compound	space group	case	method	result	observed
triclinic Y23CuAl8O48	P1, No. 1	-	hybrid DFT (HSE06)	calculated E_gap 2.31 eV	-
Sc2MnAl3	R-3m	-	DFT (r2SCAN)	formation enthalpy -0.50 eV/atom	-
ZnFe2O4	Fd-3m	-	DFT-PBEsol	largest local moment 0.89 Bohr magnetons; μ_0M_s 0.36 T; Fermi-level spin polarization magnitude 100 %; energy gain of the FM state over the most stable alternative spin configuration 7 meV per magnetic atom	ordered moment = 4 μB (for Fe, 4.2 K); ZnFe2O4 (spinel, Fd-3m): saturation magnetisation = 0.197 T (film, nanostructure, sputtered, annealed 400 C in air, nanocrystalline, cation-disordered, field in plane)
IrAuGa	P4mm	-	DFT (r2SCAN)	formation enthalpy -0.15 eV/atom	-
orthorhombic V2Mo2O11	Pmmn, No. 59	-	r2SCAN+rVV10	shear modulus μ 45 GPa; elastic modulus 110 GPa	-
ZnHfN2	P3m1	-	DD-r2SCANH with spin-orbit coupling	calculated E_gap 3.49 eV	-
rhombohedral K8HO3	R-3m, No. 166	-	r2SCAN+rVV10	average volume per atom 35.9 A^3/atom	-
monoclinic Pd5S2	C2/c, No. 15	-	DFT (r2SCAN)	volumetric mass density 9.28 g cm⁻³; energy relative to competing phases 59 meV atom⁻¹; cohesive energy 4.01 eV/atom; N(EF) 0.54 per eV per atom	-
trigonal NiAl2GeO6(0001) slab	P-3m1, No. 164	-	r2SCAN+U	specific surface energy 1.31 J m⁻²	-
tetragonal RbAg2NbS4	I-42m, No. 121	-	hybrid DFT (HSE06)	average volume per atom 26.3 A^3/atom	-
rhombohedral Pb2Zr6N5(0001) slab	R-3m, No. 166	-	r2SCAN+rVV10	E_vac − EF 4.70 eV	-
monoclinic NaCu3HfSnO6	C2, No. 5	-	DFT (r2SCAN)	average volume per atom 13.4 A^3/atom	-
CuMgBeInTe4	Pc	-	r2SCAN+rVV10	total magnetic moment per atom 0.00 Bohr magnetons per atom	-
Lu3Au3Sb4	R3m	-	DFT (r2SCAN)	shear modulus μ 31 GPa; elastic modulus 79 GPa	-
BaZr4N6	Cmcm	-	DFT (r2SCAN)	volumetric mass density 6.35 g cm⁻³; energy relative to competing phases 13 meV atom⁻¹; cohesive energy 6.55 eV/atom	-
K4Co7O14	R3	-	r2SCAN+U+rVV10	total magnetic moment per atom 0.00 Bohr magnetons per atom	-
orthorhombic Ti3WC4	Cmmm, No. 65	-	DFT (r2SCAN)	bulk modulus 296 GPa	-
orthorhombic Nb8Si11As5	Amm2, No. 38	-	DFT (r2SCAN)	volumetric mass density 6.23 g cm⁻³; energy relative to competing phases 50 meV atom⁻¹; cohesive energy 5.43 eV/atom; N(EF) 0.25 per eV per atom	-
monoclinic Hf2InB3	C2/m, No. 12	no spin	DFT (r2SCAN)	volumetric mass density 10.75 g cm⁻³; cohesive energy 6.46 eV/atom; N(EF) 0.262 per eV per atom	-
cubic La3SbTe3	P2_13, No. 198	-	r2SCAN+rVV10	total magnetic moment per atom 0.00 Bohr magnetons per atom	-
CuAu-ordered InGaSb2	P-4m2	-	r2SCAN+rVV10	volumetric mass density 5.64 g cm⁻³; energy relative to competing phases 17 meV atom⁻¹; cohesive energy 3.00 eV/atom	-
hexagonal TiNb3S6	P6_322, No. 182	-	r2SCAN+rVV10	formation enthalpy -1.49 eV/atom	-
hexagonal V14N15	P-6m2, No. 187	-	DFT (r2SCAN)	volumetric mass density 6.22 g cm⁻³; energy relative to competing phases 68 meV atom⁻¹; cohesive energy 5.97 eV/atom; N(EF) 0.23 per eV per atom	-
triclinic CsAlWSi2N5	P1, No. 1	-	r2SCAN+rVV10	formation enthalpy -1.11 eV/atom	-